Ga6NP4As (space group P3m1) by DFT-HSE06 (remark: doubtful: the run may have ended in a false, metastable or unconverged electronic or spin state) -> theoretical smallest valence-to-conduction band gap at the same k-point 0.295 eV